Computed values

Crystal  Case  Method  Remark  Result
gaseous B(SMe)3  name: tris(methanethiolato)borane  G0W0@ωB97X-D3(BJ)//ωB97X-D3(BJ)  not checked against measurements  ionization energy of occupied level 10, counted from the highest, degenerate levels grouped 20.4 eV; ionization energy of occupied level 11, counted from the highest, degenerate levels grouped 21.4 eV; ionization energy of occupied level 12, counted from the highest, degenerate levels grouped 24.1 eV; ionization energy of occupied level 13, counted from the highest, degenerate levels grouped 24.7 eV
gaseous SeO(OH)2  name: dihydroxooxoselenium  G0W0@ωB97X-D3(BJ)//ωB97X-D3(BJ)  not checked against measurements  ionization energy of occupied level 10, counted from the highest, degenerate levels grouped 22.6 eV; ionization energy of occupied level 11, counted from the highest, degenerate levels grouped 30.3 eV; ionization energy of occupied level 12, counted from the highest, degenerate levels grouped 32.1 eV; ionization energy of occupied level 13, counted from the highest, degenerate levels grouped 33.6 eV
gaseous CF3OCF=CF2  name: perfluoro(methyl vinyl ether)  G0W0@ωB97X-D3(BJ)//ωB97X-D3(BJ)  not checked against measurements  ionization energy of occupied level 10, counted from the highest, degenerate levels grouped 20.1 eV; ionization energy of occupied level 11, counted from the highest, degenerate levels grouped 20.9 eV; ionization energy of occupied level 12, counted from the highest, degenerate levels grouped 21.6 eV; ionization energy of occupied level 13, counted from the highest, degenerate levels grouped 22.8 eV; ionization energy of occupied level 14, counted from the highest, degenerate levels grouped 24.6 eV; ionization energy of occupied level 15, counted from the highest, degenerate levels grouped 26.7 eV
gaseous AsEt3  name: triethylarsine  G0W0@ωB97X-D3(BJ)//ωB97X-D3(BJ)  not checked against measurements  ionization energy of occupied level 10, counted from the highest, degenerate levels grouped 20.1 eV; ionization energy of occupied level 11, counted from the highest, degenerate levels grouped 21.1 eV; ionization energy of occupied level 12, counted from the highest, degenerate levels grouped 24.0 eV; ionization energy of occupied level 13, counted from the highest, degenerate levels grouped 24.6 eV